{"compound": "hydrogen-terminated Si0.5Ge0.5 (100)-(2×1) with singly capped dimer atoms, modified by adding 3.3 × 10¹⁴ cm⁻² of HF", "system": "recoil ejection of GeH2 from the surface, 6.368 eV center-of-mass recoil of GeH2 along the outward normal, with its Ge atom 3.16 Å below the highest atom and 2 Ge-Si bonds to the substrate, cell area 1.22 nm², T = 0 K, one trajectory", "method": "r²SCAN molecular dynamics", "force pulling the GeH2 back (at 13.3 fs) [eV/Å]": 2.91, "force pulling the GeH2 back (at 28.3 fs) [eV/Å]": 3.54, "force pulling the GeH2 back (at 46.3 fs) [eV/Å]": 3.49, "force pulling the GeH2 back (at 74.8 fs) [eV/Å]": 2.32, "force pulling the GeH2 back (at 141.7 fs) [eV/Å]": 0.06, "force pulling the GeH2 back (at 222.34 fs) [eV/Å]": 0.01}